- PtTe (#166): r2SCAN+D4 formation energy -0.38 eV per atom